Computed values

| Crystal | Symmetry | System | Theory | Remark | Result |
|---|---|---|---|---|---|
| cobalt disilicide (CoSi2) | Fm-3m | point defect In_Si | optB86b-vdW on r2SCAN geometries | not checked against measurements; may not be converged with the cell's size | solution energy of In relative to bulk In and bulk Si 2.02 eV |
| bare (101) surface of anatase TiO2 | - | N atom (bonded to 2 C and Si, and to Ti of the surface) of intact adsorbed SiMe3(NMe2), coverage = 0.86/nm2 | r2SCAN on r2SCAN+rVV10 geometries | - | initial-state Bader charge of N (no core hole) -1.47 e; atoms-in-molecules (AIM) charge on N with the core vacancy present and its charge counted -1.30 e; ΔN_Bader of the adsorbate (core-hole state minus ground state, overestimates charge transfer) 0.17 |
| sapphire (alumina) | - | Hf_Al-Ge_Al pair, charge +1, spin 1/2, about C3 symmetry, nucleus: Hf with 6 O at 2.03 to 2.06 Å, part of the defect, 2.78 Å from the atom with the most spin | DD-PBE0 on HSE06 geometries | this charge is never the stable one | Voronoi spin population of the atom 0.021 electrons |
| H interstitial near the interface of fully strained In0.5Ga0.5P on GaAs(001) | - | 0.4 Å into the GaAs from interface 1, bonded to 1 P at charge +1, bonded to 1 Ga at charge -1, Fermi level at the VBM of GaAs, against H2 molecules | HSE06 hybrid DFT | one site in one model; not checked against measurements | E^f (q = +1) 0.61 eV; E^f (q = 0) 1.80 eV |
| SnS-type PbSe monolayer | - | energy-minimized from a polar starting model | r2SCAN meta-GGA | not checked against measurements; it has no polar well | armchair lattice constant 4.384 Å; lattice parameter in the zigzag direction 4.384 Å; thickness between the outermost atomic planes 2.82 Å; polar displacement of the metal atoms along the armchair direction -0.003 Å |
| cubic boron arsenide | - | point defect Ar_i | r2SCAN with HSE06 band edges | the carriers may be the host's own; a lower state may be missing; not converged with the cell's size | donor level (0/1+) above Ev 0.71 eV; donor level (0/1+) below Ec 1.11 eV |
| amorphous mixed oxide of indium, gallium and zinc in the atomic proportions 1:3:2 | - | O atom (neighbours Ga at 1.83 Å (which has 4 O), Ga at 1.83 Å (4 O), Zn at 1.92 Å (4 O)), defect-free, melt-quenched sample 8, broadened by 1 eV, energy scale aligned to the experimental peak of ZnO | r2SCAN with a full core hole | not checked against measurements; a learned potential made the glass | cross section at the 1st of 2 maxima in the O K-edge NEXAFS spectrum 1.42 Mb; O K-edge XAS peak cross-section (peak 2 of 2) 0.38 Mb |
| Janus WSSe homobilayer with atomic sequence S-W-Se-Se-W-S and stacking sequence AbA BcB from bottom to top | - | under a normal load of 8 GPa, stacking sequence read from the bottom, uppercase = anion | optB86b-vdW | not checked against measurements | potential step (top vacuum minus bottom vacuum) -107.7 mV; interlayer shear mode of rigid layers 30.5 1/cm; interlayer breathing frequency ωLB in the rigid-layer model 53.5 1/cm; energy splitting of the two highest occupied bands at K 152 meV; ⟨φ⟩_top − ⟨φ⟩_bottom (layer averages of the electrostatic potential at the atoms) -102.7 mV |
| wurtzite AlN doped with Si (6.25% of cation sites), charge-compensated by cation vacancies (2.08% of cation sites) | - | (0001) film with εxx = εyy = +2% in the film plane, one Al44Si3N48 SQS supercell, all dipoles reversed together via the layered hexagonal structure | HSE06 on r2SCAN+rVV10 geometries | not checked against measurements | energy barrier for polarization reversal 269.1 meV per formula unit |
| the aqueous cleavage of the Ti-N bond of Ti(OOH)(OH)2-NHTi(OH)3 (a cluster model of titanium nitride in peroxide) by HCl | - | 3 further explicit waters, etchant at 1 mol/L, its parts already together, a path on which the metal first binds the new group | ωB97M-V/C-PCM//B3LYP-D4 | this method missed its lab check; the change with temperature is unreliable; rough, as its top isn't a saddle; the metal has fewer neighbors than in many solids, so may react far more easily than its film; the metal may hold too few waters; ωB97M-V's barriers on metals are below measured ones; forms with a further bridge, which can be much lower, were left out | log10 of the Eyring rate constant per bond (s⁻¹) at 80 °C and 1 M preassociated etchant 3.3 |
| reaction AlH3(N(CH3)3)* → AlH2(N(CH3)3)* + H* on Al/Rh-terminated RhAl(110) precovered with 11.9 F per nm² | - | supercell area of 1.01 nm² | harmonic transition-state theory on rev-vdW-DF2 | this method missed its lab check on clean surfaces' barriers; the layer has a lower arrangement that the search missed; the saddle has no imaginary mode on a rigid slab; the surface itself rearranges; counts from the reactant's rearranged layer; may include a further rebuilding of the surface; any barrier to entering the layer is left out; the saddle is mainly another motion than the bond's breaking; may be too fast, as any rise to the separated fragments isn't counted | log10 of the probability of reaction per impinging gas molecule at 300 °C, provided the layer does not block it 0.0 |
| pristine GaAs (110) facet | - | N atom (bonded to 2 C and Si; one of 2 alike) of intact adsorbed SiH(NMe2)3, coverage = 0.74/nm2 | HSE06 ΔSCF on r2SCAN+rVV10 geometries | not checked against measurements | N 1s CLS (ref.: N bonded to 2 C and Si in SiH(NMe2)3 gas) 0.21 eV |
| Ni transport along the coincidence interface of Rh(111) with β-Si3N4(0001) | - | 25:3 surface unit cells, twist angle 30°, in-plane strain in Si3N4 of 2% and 2% | RPBE | the same calculation in r2SCAN missed its lab check; an idealized interface | segregation energy from the Rh lattice interior, most stable bulk site as reference (negative = stable segregation) -0.31 eV |
| amorphous In-Zn oxide (In:Zn = 5:1) | - | In atom (bonded to 5 O at 2.02 to 2.31 Å), defect-free, quenched sample 7 | r2SCAN with semicore states | such values missed their lab check, which had only other elements; a learned potential made the glass | C_Q (e²qQ/h) of ¹¹⁵In -178 MHz |
| amorphous La2O3 network | - | reaction La-O + H2O → La-OH + H-O of one molecule with one La-O bond, site: one bond selected for low TS energy, length: 2.45 Å, attacked La neighbours: 6 O, leaving O neighbours: 4 La, angles to the bond at O: 91°, 102°, 152° | rev-vdW-DF2 on r2SCAN+rVV10 geometries | the same calculation in r2SCAN+rVV10 missed its lab check on reaction energies; a learned potential made the glass; other bonds change too; the search is unsure in glasses with a metal; the attacked bond doesn't fully break | energy of reaction from the separated gas molecule and glass, negative when energetically favored -1.43 eV |
| palladium silicide (Pd2Si) | P-62m | migration of the carbon interstitial, rate-limiting transition state for 3D diffusion, C with 2 Si and 3 Pd neighbors | r2SCAN meta-GGA | - | q_Bader(C) -1.53 e; Bader atomic volume of carbon 10.1 Å³ |